DFT results

Compound; Space group; Case; Method; Result; observed
Ti3TaZn2; P-3m1; -; rev-vdW-DF2; electronic density of states near the Fermi level (within about 0.2 eV) 1.306 states/eV per atom; -
hcp Co; -; strained +1.5% in shear between [1-100] and [0001]; DFT-LDA; "electronic density of states near the Fermi level (within about 0.2 eV) 0.821 states/eV per atom; Fermi velocity averaged over the Fermi surface 3.623 10⁵ m/s; near-EF spin polarization -63.61 %; maximum atom-resolved spin moment 1.605 μB; energy relative to the unstrained structure 0.843 meV atom⁻¹; shear stress component 1.786 GPa"; unstrained Co (P63/mmc): ordered moment = 1.72 μB (for Co, 0 K, neutron diffraction)
TaVGa2; Amm2; (001)-plane biaxial strain: +1.6%; rev-vdW-DF2; "electronic density of states near the Fermi level (within about 0.2 eV) 0.375 states/eV per atom; Fermi velocity averaged over the Fermi surface 3.213 10⁵ m/s; energy relative to the unstrained structure 6.204 meV atom⁻¹; avg. in-plane stress (+ = tension) 3.996 GPa"; -
L12 TiAl3; Pm-3m; -; r²SCAN; "electronic density of states near the Fermi level (within about 0.2 eV) 0.558 states/eV per atom; Fermi velocity averaged over the Fermi surface 5.277 10⁵ m/s; free-carrier plasma energy averaged over all directions 6.041 eV; ⟨ρλ⟩ (orientational average) 9.342 10⁻¹⁶ Ω m²"; -
TiVC2; P63/mmc; -; r²SCAN; electronic density of states near the Fermi level (within about 0.2 eV) 0.647 states/eV per atom; -
Cu3AuAl4; P4/mmm; in the Rh3AuAl4 lattice; HSE; electronic density of states near the Fermi level (within about 0.2 eV) 0.271 states/eV per atom; -
BaSr2SnC; P4/mmm; -; GGA-PBEsol; "electronic density of states near the Fermi level (within about 0.2 eV) 1.105 states/eV per atom; polycrystalline shear modulus in the Voigt-Reuss-Hill approximation 20.87 GPa; Young's modulus (Voigt–Reuss–Hill average) 51.84 GPa; elastic tensor component C11 70.36 GPa; elastic tensor component C12 15.68 GPa; elastic tensor component C13 24.38 GPa"; -
Sc2AsTe; R3m; -; SCAN+rVV10; "electronic density of states near the Fermi level (within about 0.2 eV) 0.537 states/eV per atom; Fermi velocity averaged over the Fermi surface 3.451 10⁵ m/s"; -
TiTaNbMo3; Cmm2; -; vdW-DF3-opt2; electronic density of states near the Fermi level (within about 0.2 eV) 0.937 states/eV per atom; -
ZnTl2SnSb4; I-42m; -; HSE; electronic density of states near the Fermi level (within about 0.2 eV) 0.013 states/eV per atom; -
PtPd2Mg; P4/mmm; -; WC; "electronic density of states near the Fermi level (within about 0.2 eV) 0.918 states/eV per atom; Fermi velocity averaged over the Fermi surface 3.500 10⁵ m/s"; -
Li2Pd3Zn; P4/mmm; -; AM05; electronic density of states near the Fermi level (within about 0.2 eV) 0.198 states/eV per atom; -
MnCo2Al; Fm-3m; +1.6% biaxial strain in the (001) plane, other dimensions held; HSE; "electronic density of states near the Fermi level (within about 0.2 eV) 0.344 states/eV per atom; near-EF spin polarization -24.22 %; maximum atom-resolved spin moment 4.030 μB"; -
Mg2Nb2Ti; I4/mmm; -; optB88-vdW; electronic density of states near the Fermi level (within about 0.2 eV) 0.986 states/eV per atom; -
Sc2CoIn; P4/mmm; (100) plane strained biaxially by -1.5%, remaining dimensions unchanged; GGA-PBEsol; "electronic density of states near the Fermi level (within about 0.2 eV) 0.519 states/eV per atom; Fermi velocity averaged over the Fermi surface 4.155 10⁵ m/s; near-EF spin polarization 5.84 %; maximum atom-resolved spin moment 0.745 μB"; -
IrAl; Pm; -; r²SCAN+SOC; electronic density of states near the Fermi level (within about 0.2 eV) 0.372 states/eV per atom; -
ScIn3; I4/mmm; -; GGA-PBEsol; "electronic density of states near the Fermi level (within about 0.2 eV) 0.561 states/eV per atom; Fermi velocity averaged over the Fermi surface 6.682 10⁵ m/s; free-carrier plasma energy averaged over all directions 5.691 eV; intraband plasma frequency ωp (E ∥ ab) 5.537 eV; Drude ħω_p (c-axis component) 5.988 eV; ⟨ρλ⟩ (orientational average) 10.91 10⁻¹⁶ Ω m²"; -
A15 Nb3Ge; Pm-3n; uniaxial strain ε = +3% along [001]; GGA-PBEsol; "electronic density of states near the Fermi level (within about 0.2 eV) 1.159 states/eV per atom; stress along the uniaxial loading direction (positive for tension) 5.472 GPa"; -
Sn3S; R-3c; -; MS1; electronic density of states near the Fermi level (within about 0.2 eV) 0.510 states/eV per atom; -
antiperovskite Gd3AlC; -; -; r²SCAN-L; "electronic density of states near the Fermi level (within about 0.2 eV) 0.421 states/eV per atom; near-EF spin polarization -19.25 %; maximum atom-resolved spin moment 6.790 μB"; -
BaAgAl3; I4mm; in the BaAgGa3 lattice; r²SCAN; "electronic density of states near the Fermi level (within about 0.2 eV) 0.448 states/eV per atom; free-carrier plasma energy averaged over all directions 5.020 eV; intraband plasma frequency ωp (E ∥ ab) 5.326 eV; ⟨ρλ⟩ (orientational average) 14.16 10⁻¹⁶ Ω m²; in-plane ρ0 × λ (⊥ c) 12.25 10⁻¹⁶ Ω m²; (ρλ)_c 20.59 10⁻¹⁶ Ω m²"; -
ordered In0.25Ga0.75As0.25Sb0.75; Cm; at 3 GPa; HSE; electronic density of states near the Fermi level (within about 0.2 eV) 0.334 states/eV per atom; -
PtCoO2 delafossite; -; strained +1.5% in shear between [1-100] and [11-20]; optB88-vdW; "electronic density of states near the Fermi level (within about 0.2 eV) 0.220 states/eV per atom; Fermi velocity averaged over the Fermi surface 5.189 10⁵ m/s; energy relative to the unstrained structure 0.686 meV atom⁻¹; shear stress component 1.437 GPa"; -
V2Al; Cmcm; (010)-plane biaxial strain: +3%; r²SCAN; "electronic density of states near the Fermi level (within about 0.2 eV) 0.961 states/eV per atom; energy relative to the unstrained structure 13.89 meV atom⁻¹; avg. in-plane stress (+ = tension) 5.207 GPa"; -
La2AsSe; R-3m; -; HSE; "electronic density of states near the Fermi level (within about 0.2 eV) 0.338 states/eV per atom; Fermi velocity averaged over the Fermi surface 7.499 10⁵ m/s"; -
Ru2Ir; P-6m2; -; r²SCAN; electronic density of states near the Fermi level (within about 0.2 eV) 0.784 states/eV per atom; -
Ru2Ga3; I4/mmm; +1.5% uniaxial strain along [100]; HISS; "electronic density of states near the Fermi level (within about 0.2 eV) 0.232 states/eV per atom; energy relative to the unstrained structure 2.439 meV atom⁻¹; stress along the uniaxial loading direction (positive for tension) 3.840 GPa"; -
WPd3; I4/mmm; at 2.5 GPa; LDA (VWN); "electronic density of states near the Fermi level (within about 0.2 eV) 0.662 states/eV per atom; Fermi velocity averaged over the Fermi surface 3.915 10⁵ m/s"; -
AlGe; P-1; -; r²SCAN; electronic density of states near the Fermi level (within about 0.2 eV) 0.018 states/eV per atom; -
Fe5SiAs; P4/mmm; (001)-plane biaxial strain: -2%; HSE; "electronic density of states near the Fermi level (within about 0.2 eV) 0.290 states/eV per atom; near-EF spin polarization -14.92 %; maximum atom-resolved spin moment 2.750 μB"; -
ReNi5; Cmmm; -; AM05; electronic density of states near the Fermi level (within about 0.2 eV) 1.023 states/eV per atom; -
SrAgSi3; I4mm; (110)-plane biaxial strain: -1.2%; HSE; "electronic density of states near the Fermi level (within about 0.2 eV) 0.196 states/eV per atom; energy relative to the unstrained structure 2.316 meV atom⁻¹; avg. in-plane stress (+ = tension) -1.576 GPa"; -